{"formula": "rhombohedral AlLaO3", "case": "substitutional Ga impurity at the Al site, 1 in 8", "xc": "DFT-PBEsol", "substitution energy E_sub [eV]": 3.26}
{"formula": "Na2KSb", "case": "(110) slab, about 8 Å thick, with Ag for the outermost Na", "xc": "DFT (LDA)", "work function [eV]": 3.79}